{"compound": "Ca4Ni3In16", "space_group": "P4/mmm", "method": "DFT-r2SCAN", "volume [Å³ per atom]": 23.2}
{"compound": "Ni8Ge2B3", "space_group": "Pmmn", "method": "r2SCAN+rVV10", "formation energy [eV per atom]": -0.32}
{"compound": "Mn2Na3Cl8", "space_group": "P-1, triclinic", "method": "r2SCAN+U+rVV10", "shear modulus [GPa]": 11, "Young's modulus [GPa]": 28}
{"compound": "InPtSr", "space_group": "Pnma, orthorhombic", "method": "DFT-r2SCAN", "bulk modulus [GPa]": 70}
{"compound": "orthorhombic AlGdO3", "method": "DFT-r2SCAN", "free path beyond which half of the heat is carried at 300 K by the Boltzmann equation in r2SCAN [nm]": 81.4, "share of the heat-carrying phonons' scattering that is by four-phonon collisions at 300 K by the Boltzmann equation in r2SCAN [%]": 4.6}
{"compound": "Ca5P8", "space_group": "C2/m, monoclinic", "method": "DD-r2SCANH", "calculated band gap [eV]": 2.04}
{"compound": "Ti2V4O9", "space_group": "P-3c1", "system": "temperature: 300, mass of: Ti, mass: 178.5", "method": "Boltzmann equation in the hybrid HSE06, with Ti's mass set to 178.5", "remark": "without scattering by spins", "lattice thermal conductivity along b at 300 K by the Boltzmann equation in HSE06, with one element's mass changed [W/(m K)]": 10.04, "lattice thermal conductivity along c at 300 K by the Boltzmann equation in HSE06, with one element's mass changed [W/(m K)]": 9.16}
{"compound": "CuRh2Se4", "space_group": "Fd-3m", "method": "DFT-r2SCAN", "spin polarisation of the current, negative for the minority spin [%]": 0.00, "lowest plasma frequency of any direction [eV]": 1.91, "highest plasma frequency of any direction [eV]": 1.91, "resistivity times mean free path [10⁻¹⁶ Ω m²]": 27.0, "resistivity times mean free path, along the best axis [10⁻¹⁶ Ω m²]": 27.0, "resistivity times mean free path, along the worst axis [10⁻¹⁶ Ω m²]": 27.0}